DFT results

Within ωB97M-V//r2SCAN+rVV10, the reaction Ru(EtCp)* + H2 → RuH(EtCp)* + H* (with that H on an atom that held the fragment) on O-Ru(EtCp)* on amorphous HfO2 (6.7 OH nm⁻²) formed from Ru(EtCp)2 and O-H* by EtCpH elimination (1.19 nm² periodic slab model) (remark: not checked against measurements; one patch of a glass that a learned potential made; the adsorbed molecule has a nearly broken bond; the reference surface relaxed to a lower form) is found to have an activation barrier (from the adsorbed state) of 0.82 eV. Within rev-vdW-DF2//PBE0-D3(BJ), the gas-phase reaction HiPr-amd → CH3CH(CH3)NC(CH3)NC(CH3)CH3 + H2 (HiPr-amd: N,N'-diisopropylacetamidine) (remark: not checked against measurements) is found to have a reaction enthalpy at 298 K of 85.3 kJ/mol. Within r2SCAN+rVV10, a free-standing (010) film of 6 cation layers cut from monoclinic (P21/c) ZrO2 (with 2 × (O added as a peroxide) on each face per 27 Å² cell) (remark: not checked against measurements; rough) is found to have an energy of a triplet state above the singlet of 4.1 eV. Within r2SCAN on r2SCAN+rVV10 geometries, a substrate-free Hf0.5Zr0.5O2 film 6 cation layers thick, cut parallel to the (100) plane of the non-polar Pbcn crystal (Miller indices referred to a 4.9 × 5.7 × 5.2 Å cell, alternating Hf and Zr planes, under -3% biaxial strain, clean surfaces) (remark: not checked against measurements) is found to have an energy of the equally strained crystal that it was cut from relative to the bulk monoclinic (P21/c) phase without strain of 146.4 meV per cation. Within r2SCAN+rVV10, HCl on the α-Al2O3(1-102) facet, hydroxylated with 4.1 terminal and 4.1 bridging OH per nm² (coverage 0.82 per nm², reacted: split into Cl (on Al) and H (on O), 1 Cl-H bond opened) is found to have a net Bader charge on the adsorbate's original atoms of -0.22 e and a vacuum level shift on adsorption of 0.13 eV. Na on Zn's site next to a vacancy of O in wurtzite ZnO [P63mc] (charge -1, atom: O with 3 Zn at 1.92 to 1.93 Å and 1 Na at 2.17 Å, 2.2 Å from the defect) was studied in r2SCAN ΔSCF (remark: such values missed their lab check), where its core-level O 1s binding-energy shift (relative to the perfect crystal) equals -1.08 eV, its initial-state part of the O 1s shift (relative to the perfect crystal) equals -1.21 eV and its final-state (screening) part of the O 1s shift (relative to the perfect crystal) equals 0.13 eV. gaseous Ti(NMe2) (name: (dimethylamido)titanium) was studied in PBE0-D3(BJ)//ωB97X-D3(BJ) (remark: not checked against measurements), where its anion vertical detachment energy equals 0.59 eV. the gas-phase electron-impact dissociative ionization e + GeClBr → GeCl⁺ + Br + 2e was studied in ωB97M-V//ωB97X-D3(BJ) (remark: not checked against measurements), where its thermochemical threshold energy at 0 K equals 10.69 eV.